Task: estimate the SevenNet-l3i5 (machine-learned potential) result for Pd4Pt4Ag in #139.
Answer: volume 16 Å³ per atom